Calculated properties

- single zinc adatom at an A-type step, with its square microfacet, on Ir(111): transition-state theory on r2SCAN+rVV10 (remark: this method missed its lab check on barriers; only a scale, as the barrier is under 3 kT) jump rate per path over the step edge to the lower terrace at 25 °C 1.1e+11 s⁻¹, jump rate per path over the step edge to the lower terrace at 100 °C 2e+11 s⁻¹, jump rate per path over the step edge to the lower terrace at 250 °C 3.8e+11 s⁻¹, jump rate per path over the step edge to the lower terrace at 400 °C 5.5e+11 s⁻¹